Q: What does r2SCAN meta-GGA give for Ti3AlC2 (space group P63/mmc) (+1.5% uniaxial strain along [0001])?
A: The density of states within about 0.4 eV of the Fermi level is 0.299 states/eV per atom.

Q: What does DFT (PBEsol) give for delta3-molybdenum mononitride (-3% equibiaxial strain in (0001), other strain components zero)?
A: The density of states within about 0.4 eV of the Fermi level is 0.408 states/eV per atom, the energy relative to the unstrained cell is 47.74 meV/atom and the mean in-plane stress, positive in tension is -27.66 GPa.

Q: What does DFT (PBEsol) give for W3Zr3C5 (space group Cm, No. 8)?
A: The density of states within about 0.4 eV of the Fermi level is 0.363 states/eV per atom.

Task: estimate the DFT (PBEsol) result for Ni9Al3C (space group P4/mmm) (at 9 GPa).
Answer: density of states within about 0.4 eV of the Fermi level 0.597 states/eV per atom